Fe3Si (Fm-3m), Cu substituting for Si, 25% Cu by DFT (r2SCAN) -> density of states within about 0.4 eV of the Fermi energy 0.726 states/eV per atom, spin polarisation in the vicinity of the Fermi level -43.43 %, net μ_spin per cell 27.03 μ_B, largest atomic spin magnetic moment 2.542 μ_B
Co3PtNi2, thin film exposing the (001) face, thickness ~10 Å, Fe replacing the outermost Co atoms by DFT (PBEsol) (remark: doubtful) -> spin polarisation in the vicinity of the Fermi level -70.47 %